Calculated properties

[PBE+rVV10L] WTaSe2Te2 [P3m1, no. 156]: formation energy = -0.40 eV per atom
[DFT-LDA] ordered PdGe0.25Si0.75 [R3, no. 146] (remark: doubtful: it includes the strain energy of another functional's geometry): formation energy = -0.42 eV per atom
[GGA-PBEsol] Cd3SnS2Te2 [P4/mmm, no. 123]: formation energy = -0.33 eV per atom
[RPBE] ordered W0.5Mo0.5O2 [Cm, no. 8] (remark: doubtful: it includes the strain energy of another functional's geometry): formation energy = -1.74 eV per atom
[SCAN] PZT 50/50 [P4/mmm, no. 123] (remark: doubtful: it includes the strain energy of another functional's geometry): formation energy = -2.61 eV per atom
[MACE-MPA-0 (machine-learned potential)] BaAl2HfO6 [P21/m, no. 11]: formation energy = -3.03 eV per atom
[GGA-PBE] In6Al2N7P [Cm, no. 8]: formation energy = -0.10 eV per atom
[MACE-MPA-0 (machine-learned potential)] Ge7C [Cm]: formation energy = 0.28 eV per atom
[GGA-PBE] CrV2CGe [Cmcm, no. 63]: formation energy = -0.34 eV per atom
[r²SCAN] HfSi6C7 [R3m, no. 160] (remark: doubtful: it includes the strain energy of another functional's geometry): formation energy = -0.26 eV per atom
[optB88-vdW] Mg5Zn2O7 [R-3m, no. 166] (remark: doubtful: it includes the strain energy of another functional's geometry): formation energy = -2.66 eV per atom
[GGA-PBE] CuPt-type PtAg (remark: doubtful: it includes the strain energy of another functional's geometry): formation energy = -0.02 eV per atom
[r²SCAN] PbRu2SnO6 [P4/mmm, no. 123] (remark: doubtful: it includes the strain energy of another functional's geometry): formation energy = -1.01 eV per atom
[WC] InGa2N2Sb [P3m1, no. 156] (remark: doubtful: it includes the strain energy of another functional's geometry): formation energy = -0.34 eV per atom
[GGA-PBE] hafnium monosilicide [F-43m, no. 216]: formation energy = 0.51 eV per atom; vs measured: HfSi (Pnma): formation enthalpy = -34 kcal/mol (298 K, listed as formation energy)
[GGA-PBEsol] MgSnSeTe [P4/mmm, no. 123] (remark: doubtful: it includes the strain energy of another functional's geometry): formation energy = -0.62 eV per atom